First-principles data

Calculations on the reaction Rh(CH2CHCH2)3* → Rh(CH2CHCH2)2(CH2CHCH)* + H* on Rh(111) precovered with 3.2 CH2CHCH2 per nm² (1.57 nm² cell) with optB88-vdW//rev-vdW-DF2 (remark: the same calculation in rev-vdW-DF2 missed its lab check on clean surfaces' barriers; it binds differently on the clean surface) yield an E<sub>TS</sub>(covered) − E<sub>TS</sub>(clean), both relative to the gas phase of 1.15 eV.
Calculations on the reaction Ni(acac)2* → Ni(acac)* + acac* on Al/Ni-terminated NiAl(110) precovered with 2.4 CH3 per nm² (1.64 nm² cell, acac: acetylacetonate) with r2SCAN+rVV10//rev-vdW-DF2 (remark: the same calculation in rev-vdW-DF2 missed its lab check on clean surfaces' barriers; only an estimate, as no saddle converged; the clean surface's value is doubtful; it binds differently on the clean surface) yield an E<sub>TS</sub>(covered) − E<sub>TS</sub>(clean), both relative to the gas phase of 0.46 eV.
Calculations on the elementary step MoCl<sub>2</sub>* → MoCl* + Cl* on Cl-covered Mo(110) with 7.1 preadsorbed Cl atoms per nm² (1.12 nm² cell) with optB88-vdW//rev-vdW-DF2 (remark: the same calculation in rev-vdW-DF2 missed its lab check on clean surfaces' barriers; the saddle has no imaginary mode on a rigid slab; the layer rearranges into a higher form than its reference, and a lower one may exist) yield an E<sub>TS</sub>(covered) − E<sub>TS</sub>(clean), both relative to the gas phase of 2.15 eV.
With RPBE//rev-vdW-DF2, we obtain for the reaction Ru(C6H6)(chd)* → Ru(C6H6)* + chd* on Ru(0001) precovered with 1.3 chd per nm² (1.59 nm² cell, chd: 1,3-cyclohexadiene) (remark: the search may have missed a lower arrangement of the layer; the clean surface's value is doubtful; only an estimate, as no saddle converged; it binds differently on the clean surface) an E<sub>TS</sub>(covered) − E<sub>TS</sub>(clean), both relative to the gas phase of 2.53 eV.